DFT results

Within optB88-vdW on rev-vdW-DF2 geometries, an ordered monolayer of the phosphonic acid C12H11O3P (R-PO(OH)2 → RPO3H* + H*, R = biphenyl-4-yl, H* on a surface anion) on adsorbate-free AlN(10-10) (remark: not checked against measurements; a small difference, which magnifies errors; at one density or more, protons moved, so the layer isn't quite the equation's product) is found to have a differential reaction energy per molecule from 2.59 to 3.24 molecules/nm² (negative = favorable) of -8.5 eV. Within rev-vdW-DF2, solid Sr(C9H10BN6)2 (C9H10BN6 has SMILES c1cnn([BH-](n2cccn2)n2cccn2)c1) (molecular crystal, space group P21/c, 4 formula units per primitive cell) (remark: this method missed its lab check on differences between like compounds) is found to have a change in zero-point vibrational energy (ZPVE) upon sublimation of -4.8 kJ/mol. the aqueous half-reaction [WO2F2(H2O)2] + H⁺ + e⁻ ⇌ [WOF2(OH)(H2O)2] was studied in r2SCAN-D4/SMD//B3LYP-D4 with no outer waters (remark: the same calculation in ωB97M-V/SMD missed its lab check; the method's mean absolute error on like measurements is 0.26 V), where its standard reduction potential vs. SHE equals -0.84 V. A pair made of Si on the Ga site and C on the O site in monoclinic gallium(III) oxide (charge 0, spin 1/2, on the Ga site with 4 O at a mean 1.84 Å and the O site with 3 Ga at a mean 1.87 Å, about C1 symmetry, nucleus: O with 1 Si at 1.67 Å and 2 Ga at 2.01 to 2.06 Å, 2.8 Å from the atom with the most spin) was studied in hybrid DFT (HSE06), where its l = 1 component of the spin population in the atom's PAW sphere equals 0.017 electrons. the reaction MoCp(CO)2(NO)(g) + 29/10 CH3OH(g) → Mo(s) + 4/5 CpH(g) + 59/10 HCHO(g) + 1/2 N2(g) was studied in ωB97M-V with measured sublimation enthalpies (remark: this method missed its lab check), where its ΔH_rxn(298 K) equals 2.05 eV. A free-standing (110) slab, 4.03 nm thick, of cubic OsAl (Pm-3m) (conduction along [001] at 300 K, 19 atomic planes thick) was studied in PBEsol + non-self-consistent spin-orbit coupling on rescaled r2SCAN geometries (remark: not checked against measurements), where its conductance per unit width in the ballistic limit (Fermi energy shifted by -0.2 eV) equals 57.2 G₀/nm, its conductance per unit width in the ballistic limit (Fermi energy shifted by -0.1 eV) equals 56.1 G₀/nm, its conductance per unit width in the ballistic limit (Fermi energy shifted by +0.1 eV) equals 54.0 G₀/nm and its conductance per unit width in the ballistic limit (Fermi energy shifted by +0.2 eV) equals 48.9 G₀/nm. Within RPBE//r2SCAN+rVV10, the reaction Hf* + F* + iPrOH(g) → Hf(OiPr)* + HF(g) at a top Hf atom (originally bonded to 6 F; already out on the surface, 6.3 Å from its lattice site) on fluorinated monoclinic HfO2(-111), with 18.3 F per nm² (in a rebuilt form of the surface, 1.31 nm² cell) (remark: not checked against measurements; a state may be metastable; the surface has many rebuilt forms, and lower ones may exist; the surface is metastable, as it has a lower form) is found to have a reaction energy of ligand uptake of 1.53 eV. A pair made of Li on the Zn site and Li on the Zn site in zincblende zinc(II) selenide (F-43m) (charge 0, atom: Li with 4 Se at 2.37 to 2.52 Å, part of the defect) was studied in PBEsol ΔSCF on r2SCAN geometries (remark: such values missed their lab check, which had only other elements), where its Li 1s BE shift referenced to the lithium-on-zinc defect with charge -1 equals 0.66 eV. Within DFT (r2SCAN), an excess helium atom in a-Ta4N5 (mean over cells, most stable site half filled in equilibrium with ideal He gas) (remark: not checked against measurements; a cell of the glass isn't fully settled; a learned potential made the glass) is found to have a gas pressure at 25 °C as log₁₀(p/bar) of 18.7, a gas pressure at 100 °C as log₁₀(p/bar) of 16.2 and a gas pressure at 400 °C as log₁₀(p/bar) of 11.6. The V_Ta–H complex in tetragonal TiTaN2 (I41/amd) (H neighboring 1 N, after a single Ti hop from its own site to one normally held by Ta) was studied in RPBE on rescaled r2SCAN geometries (remark: not checked against measurements; the real crystal is probably full of vacancies, unlike this ideal one; the lone vacancy reconstructs, with one Ti atom moved from its own site to a site of Ta), where its binding energy of interstitial hydrogen to the vacancy excluding ZPE (positive for attraction) equals 1.30 eV and its Eb(H–vacancy) for interstitial H (positive = bound, incl. r²SCAN ZPE) equals 1.28 eV. Within hybrid DFT (HSE06), a pair made of a substitutional C atom and a substitutional C atom in alpha-germanium (M_tot = 0 μ_B at q = 0, M_tot = 1 μ_B at q = -1) (remark: a lower electronic state was found; the pair isn't bound at some charges; from an extrapolated curve; such values missed their lab check) is found to have a reorganisation energy λ for q = -1, starting at the q = 0 equilibrium geometry of 0.90 eV. the silicon adatom on a (001)-oriented, Si-terminated surface of MnP-structure PdSi (bulk-terminated, minimum-surface-energy termination) was studied in r2SCAN + transition-state theory with r2SCAN vibrations (remark: this method missed its lab check on pure metals' adatoms; its lowest form is Si vacancy plus 2 × Si adatom; a lower path may exist; a lower form of the defect may exist; may depend on the cell's size; this ideal face wouldn't be stable in equilibrium; an unusually large prefactor, for which the harmonic approximation is untested), where its log10 of the defect diffusion coefficient along [010] in cm²/s at 300 °C equals -10.1.